{"formula": "TbMgSn", "sg": "I4/mmm, no. 139", "xc": "r2SCAN", "number of 5d electrons per terbium atom in filled states": 2.3, "occupied Tb 5d band centre relative to E_F [eV]": -1.72, "number of 5s electrons per tin atom in filled states": 1.5, "occupied Sn 5s band centre relative to E_F [eV]": -7.45, "number of 5p electrons per tin atom in filled states": 3.5, "occupied Sn 5p band centre relative to E_F [eV]": -2.09}
{"formula": "K2PuF7", "sg": "C2/c, no. 15", "xc": "r2SCAN+U", "number of 2p electrons per fluorine atom in filled states": 5.5, "barycentre of the filled part of the F 2p band referenced to the valence band edge E_v [eV]": -1.69}
{"formula": "La3FeBi", "sg": "P63/mmc, no. 194", "xc": "r2SCAN+rVV10", "number of 6s electrons per bismuth atom in filled states": 1.6, "occupied Bi 6s band centre relative to E_F [eV]": -10.86, "number of 6p electrons per bismuth atom in filled states": 3.6, "occupied Bi 6p band centre relative to E_F [eV]": -2.52}
{"formula": "Gd2CuGa3", "sg": "P3m1, no. 156", "xc": "r2SCAN", "number of 5d electrons per gadolinium atom in filled states": 2.2, "occupied Gd 5d band centre relative to E_F [eV]": -2.48, "number of 4f electrons per gadolinium atom in filled states": 7.0, "occupied Gd 4f band centre relative to E_F [eV]": -5.41, "number of 3d electrons per copper atom in filled states": 9.7, "occupied Cu 3d band centre relative to E_F [eV]": -3.20}
{"formula": "VFeNiSi", "sg": "F-43m, no. 216", "xc": "r2SCAN", "number of 3p electrons per silicon atom in filled states": 3.3, "occupied Si 3p band centre relative to E_F [eV]": -4.95}
{"formula": "BaMgFeF7", "sg": "P21/c, no. 14", "xc": "r2SCAN+U", "number of 5p electrons per barium atom in filled states": 6.0, "barycentre of the filled part of the Ba 5p band referenced to the valence band edge E_v [eV]": -8.67, "number of 3d electrons per iron atom in filled states": 5.5, "barycentre of the filled part of the Fe 3d band referenced to the valence band edge E_v [eV]": -4.99, "number of 2p electrons per fluorine atom in filled states": 5.8, "barycentre of the filled part of the F 2p band referenced to the valence band edge E_v [eV]": -1.92}
{"formula": "In4SnS7", "sg": "Pmn21, no. 31", "xc": "r2SCAN+rVV10", "number of 5s electrons per indium atom in filled states": 0.9, "barycentre of the filled part of the In 5s band referenced to the valence band edge E_v [eV]": -6.02, "number of 5p electrons per indium atom in filled states": 1.5, "number of 5s electrons per tin atom in filled states": 1.8, "barycentre of the filled part of the Sn 5s band referenced to the valence band edge E_v [eV]": -4.80, "number of 5p electrons per tin atom in filled states": 1.5}
{"formula": "Ag4AuF5", "sg": "Immm, no. 71", "xc": "r2SCAN", "number of 4d electrons per silver atom in filled states": 9.7, "occupied Ag 4d band centre relative to E_F [eV]": -2.40, "number of 5d electrons per gold atom in filled states": 9.8, "occupied Au 5d band centre relative to E_F [eV]": -3.04, "number of 2p electrons per fluorine atom in filled states": 5.7, "occupied F 2p band centre relative to E_F [eV]": -3.85}
{"formula": "ZrTiIr2Sb2", "sg": "Pm", "xc": "r2SCAN", "number of 4d electrons per zirconium atom in filled states": 3.0, "barycentre of the filled part of the Zr 4d band referenced to the valence band edge E_v [eV]": -2.30, "number of 3d electrons per titanium atom in filled states": 2.8, "barycentre of the filled part of the Ti 3d band referenced to the valence band edge E_v [eV]": -1.66, "number of 5d electrons per iridium atom in filled states": 8.1, "barycentre of the filled part of the Ir 5d band referenced to the valence band edge E_v [eV]": -2.89}
{"formula": "Y3ZnC3", "sg": "Pmma, no. 51", "xc": "r2SCAN+rVV10", "number of 4d electrons per yttrium atom in filled states": 2.0, "occupied Y 4d band centre relative to E_F [eV]": -2.61, "number of 3d electrons per zinc atom in filled states": 9.9, "occupied Zn 3d band centre relative to E_F [eV]": -6.94, "number of 2p electrons per carbon atom in filled states": 3.2, "occupied C 2p band centre relative to E_F [eV]": -3.63}
{"formula": "Y4Ge2N", "sg": "I4/mmm, no. 139", "xc": "r2SCAN", "number of 4d electrons per yttrium atom in filled states": 1.8, "occupied Y 4d band centre relative to E_F [eV]": -2.82, "number of 4s electrons per germanium atom in filled states": 1.4, "occupied Ge 4s band centre relative to E_F [eV]": -8.63, "number of 4p electrons per germanium atom in filled states": 3.3, "occupied Ge 4p band centre relative to E_F [eV]": -2.37}
{"formula": "Ba8Bi5I", "sg": "I-4", "xc": "r2SCAN+rVV10", "number of 5p electrons per barium atom in filled states": 6.0, "barycentre of the filled part of the Ba 5p band referenced to the valence band edge E_v [eV]": -13.72, "number of 6s electrons per bismuth atom in filled states": 1.8, "barycentre of the filled part of the Bi 6s band referenced to the valence band edge E_v [eV]": -9.44, "number of 6p electrons per bismuth atom in filled states": 5.0, "barycentre of the filled part of the Bi 6p band referenced to the valence band edge E_v [eV]": -0.96}
{"formula": "YSnF7", "sg": "P21/c, no. 14", "xc": "r2SCAN", "number of 2p electrons per fluorine atom in filled states": 5.6, "barycentre of the filled part of the F 2p band referenced to the valence band edge E_v [eV]": -1.51}
{"formula": "Pd4Au4Bi", "sg": "I4/mmm", "xc": "r2SCAN", "number of 6p electrons per bismuth atom in filled states": 3.0, "occupied Bi 6p band centre relative to E_F [eV]": -4.58}
{"formula": "La3Ir2Ge4", "sg": "C2/m, no. 12", "xc": "r2SCAN", "number of 5d electrons per lanthanum atom in filled states": 2.2, "occupied La 5d band centre relative to E_F [eV]": -2.55, "number of 4f electrons per lanthanum atom in filled states": 0.2, "occupied La 4f band centre relative to E_F [eV]": -1.76, "number of 5d electrons per iridium atom in filled states": 8.0, "occupied Ir 5d band centre relative to E_F [eV]": -3.05}
{"formula": "RhIr2Cu", "sg": "C2/m, no. 12", "xc": "r2SCAN", "number of 4d electrons per rhodium atom in filled states": 8.2, "occupied Rh 4d band centre relative to E_F [eV]": -3.01, "number of 5d electrons per iridium atom in filled states": 7.9, "occupied Ir 5d band centre relative to E_F [eV]": -3.58, "number of 3d electrons per copper atom in filled states": 9.7, "occupied Cu 3d band centre relative to E_F [eV]": -2.81}
{"formula": "RbLu2CuSeS3", "sg": "Cmcm, no. 63", "xc": "r2SCAN", "number of 4p electrons per rubidium atom in filled states": 6.0, "barycentre of the filled part of the Rb 4p band referenced to the valence band edge E_v [eV]": -10.93, "number of 5d electrons per lutetium atom in filled states": 1.9, "number of 4f electrons per lutetium atom in filled states": 14, "barycentre of the filled part of the Lu 4f band referenced to the valence band edge E_v [eV]": -5.20, "number of 3d electrons per copper atom in filled states": 9.7}
{"formula": "elpasolite Rb2NaScF6", "xc": "r2SCAN", "number of 4p electrons per rubidium atom in filled states": 6.0, "barycentre of the filled part of the Rb 4p band referenced to the valence band edge E_v [eV]": -6.62, "number of 3d electrons per scandium atom in filled states": 1.1, "barycentre of the filled part of the Sc 3d band referenced to the valence band edge E_v [eV]": -1.54, "number of 2p electrons per fluorine atom in filled states": 5.7, "barycentre of the filled part of the F 2p band referenced to the valence band edge E_v [eV]": -0.87}
{"formula": "GdPtSi", "sg": "I41md", "xc": "r2SCAN", "number of 5d electrons per gadolinium atom in filled states": 2.0, "occupied Gd 5d band centre relative to E_F [eV]": -2.77, "number of 4f electrons per gadolinium atom in filled states": 7.1, "occupied Gd 4f band centre relative to E_F [eV]": -5.36, "number of 5d electrons per platinum atom in filled states": 9.0, "occupied Pt 5d band centre relative to E_F [eV]": -3.99}
{"formula": "Sr4BiTe2Br", "sg": "I4/mmm, no. 139", "xc": "r2SCAN+rVV10", "number of 6s electrons per bismuth atom in filled states": 1.8, "barycentre of the filled part of the Bi 6s band referenced to the valence band edge E_v [eV]": -9.36, "number of 6p electrons per bismuth atom in filled states": 5.0, "barycentre of the filled part of the Bi 6p band referenced to the valence band edge E_v [eV]": -0.64, "number of 5s electrons per tellurium atom in filled states": 1.8, "barycentre of the filled part of the Te 5s band referenced to the valence band edge E_v [eV]": -10.66}
{"formula": "ZnCoO(PO4)", "sg": "P-1", "xc": "r2SCAN+U", "number of 2p electrons per oxygen atom in filled states": 5.1, "barycentre of the filled part of the O 2p band referenced to the valence band edge E_v [eV]": -3.34}
{"formula": "Ag2Au4Zn3", "sg": "C2/m, no. 12", "xc": "r2SCAN", "number of 4d electrons per silver atom in filled states": 9.9, "occupied Ag 4d band centre relative to E_F [eV]": -5.01, "number of 5d electrons per gold atom in filled states": 9.8, "occupied Au 5d band centre relative to E_F [eV]": -4.79, "number of 3d electrons per zinc atom in filled states": 10, "occupied Zn 3d band centre relative to E_F [eV]": -7.76}
{"formula": "Ca5Sn2N6", "sg": "C2/m, no. 12", "xc": "r2SCAN", "number of 5s electrons per tin atom in filled states": 1.0, "barycentre of the filled part of the Sn 5s band referenced to the valence band edge E_v [eV]": -7.96, "number of 5p electrons per tin atom in filled states": 1.3, "barycentre of the filled part of the Sn 5p band referenced to the valence band edge E_v [eV]": -2.77, "number of 2p electrons per nitrogen atom in filled states": 4.6, "barycentre of the filled part of the N 2p band referenced to the valence band edge E_v [eV]": -1.40}
{"formula": "Mn4CoIrSi2", "sg": "P-4m2, no. 115", "xc": "r2SCAN", "number of 3p electrons per silicon atom in filled states": 3.2, "occupied Si 3p band centre relative to E_F [eV]": -4.96}